Simulation summary

MgO (space group Fm-3m), B on Mg's site next to N on O's site, charge -1, spin 1/2, about Cs symmetry, nucleus: B with 1 N at 1.42 Å, 1 O at 1.50 Å and 1 Mg at 2.38 Å, part of the defect and with the most spin
functional: HSE06
remark: this charge is never the stable one
quadrupole coupling eQVzz/h of ¹¹B: 3.51 MHz
field-gradient asymmetry η: 0.80
net spin on the atom (in its Voronoi cell): 0.665 electrons
net s spin on the atom (in its PAW sphere): 0.150 electrons
net p spin on the atom (in its PAW sphere): 0.255 electrons